| Compound | Symmetry | Method | Result |
|---|---|---|---|
| hexagonal Cs3Mo2O6F3 | P63/mmc | r2SCAN meta-GGA | mean on site force constant (Cs) 33 N/m; mean on site force constant (Mo) 901 N/m; mean on site force constant (O) 266 N/m; mean on site force constant (F) 109 N/m |
| magnesium metasilicate ilmenite | - | r2SCAN meta-GGA | mean on site force constant (Mg) 201 N/m; mean on site force constant (Si) 506 N/m; mean on site force constant (O) 320 N/m |
| monoclinic SrFeTeO6 | C2 | r²SCAN+U | mean on site force constant (Sr) 94 N/m; mean on site force constant (Fe) 378 N/m; mean on site force constant (Te) 689 N/m; mean on site force constant (O) 217 N/m |
| orthorhombic Cd2BeO3 | Cmc21 | r2SCAN meta-GGA | mean on site force constant (Cd) 150 N/m; mean on site force constant (Be) 221 N/m; mean on site force constant (O) 196 N/m |
| orthorhombic CuGaTeSe | I212121 | r²SCAN+rVV10 | mean on site force constant (Cu) 68 N/m; mean on site force constant (Ga) 137 N/m; mean on site force constant (Te) 148 N/m; mean on site force constant (Se) 133 N/m |
| monoclinic TeSO4 | Cc | r2SCAN meta-GGA | mean on site force constant (Te) 355 N/m; mean on site force constant (S) 637 N/m; mean on site force constant (O) 244 N/m |
| orthorhombic Zn2SiO4 (zinc orthosilicate) | Pbca | r2SCAN meta-GGA | mean on site force constant (Zn) 183 N/m; mean on site force constant (Si) 711 N/m; mean on site force constant (O) 301 N/m |
| triclinic VNICl3 | P-1 | r²SCAN+U+rVV10 | mean on site force constant (V) 417 N/m; mean on site force constant (N) 338 N/m; mean on site force constant (I) 112 N/m; mean on site force constant (Cl) 93 N/m |
| monoclinic MnRh2Te2Se2 | C2/m | r2SCAN meta-GGA | mean on site force constant (Mn) 62 N/m; mean on site force constant (Rh) 182 N/m; mean on site force constant (Te) 147 N/m; mean on site force constant (Se) 106 N/m |
| K(NH3)2NH2 | C2221 | r²SCAN+rVV10 | mean on site force constant (K) 45 N/m; mean on site force constant (N) 651 N/m; mean on site force constant (H) 254 N/m |
| monoclinic HfCl4 (hafnium(IV) chloride) | P2/c | r²SCAN+rVV10 | mean on site force constant (Hf) 282 N/m; mean on site force constant (Cl) 98 N/m |
| cubic Nb3Al2N | P4132 | r2SCAN meta-GGA | mean on site force constant (Nb) 230 N/m; mean on site force constant (Al) 153 N/m; mean on site force constant (N) 225 N/m |
| cubic RhSbSe | P213 | r2SCAN meta-GGA | mean on site force constant (Rh) 223 N/m; mean on site force constant (Sb) 196 N/m; mean on site force constant (Se) 162 N/m |
| orthorhombic HgBeS2 | Pna21 | r2SCAN meta-GGA | mean on site force constant (Hg) 75 N/m; mean on site force constant (Be) 123 N/m; mean on site force constant (S) 149 N/m |
| monoclinic Ca5MgS6 | C2/m | r2SCAN meta-GGA | mean on site force constant (Ca) 95 N/m; mean on site force constant (Mg) 47 N/m; mean on site force constant (S) 95 N/m |
| rhombohedral Sr6YAl(BO3)6 | R-3 | r2SCAN meta-GGA | mean on site force constant (Sr) 119 N/m; mean on site force constant (Y) 246 N/m; mean on site force constant (Al) 293 N/m; mean on site force constant (B) 623 N/m; mean on site force constant (O) 309 N/m |
| zinc blödite (Na2Zn(SO4)2·4H2O) | - | r2SCAN meta-GGA | mean on site force constant (Na) 49 N/m; mean on site force constant (Zn) 149 N/m; mean on site force constant (H) 260 N/m; mean on site force constant (S) 1235 N/m; mean on site force constant (O) 425 N/m |
| tetragonal La2MoO6 | I41/acd | r2SCAN meta-GGA | mean on site force constant (La) 196 N/m; mean on site force constant (Mo) 884 N/m; mean on site force constant (O) 203 N/m |
| cubic V3Fe | Pm-3n | r2SCAN meta-GGA | mean on site force constant (V) 166 N/m; mean on site force constant (Fe) 174 N/m |
| monoclinic ordered Mg0.5Cd0.5Se | Pc | r²SCAN+rVV10 | mean on site force constant (Mg) 90 N/m; mean on site force constant (Cd) 87 N/m; mean on site force constant (Se) 110 N/m |
| ZrTiMoO6 | Pc | r²SCAN+U | mean on site force constant (Zr) 300 N/m; mean on site force constant (Ti) 283 N/m; mean on site force constant (Mo) 396 N/m; mean on site force constant (O) 201 N/m |
| monoclinic SrCa4P8 | C2/m | r2SCAN meta-GGA | mean on site force constant (Sr) 91 N/m; mean on site force constant (Ca) 77 N/m; mean on site force constant (P) 159 N/m |
| cubic AgCr4SnSe8 | F-43m | r2SCAN meta-GGA | mean on site force constant (Ag) 58 N/m; mean on site force constant (Cr) 153 N/m; mean on site force constant (Sn) 130 N/m; mean on site force constant (Se) 118 N/m |
| cubic He (helium) | Fm-3m | r²SCAN+rVV10 | mean on site force constant (He) 0.0 N/m |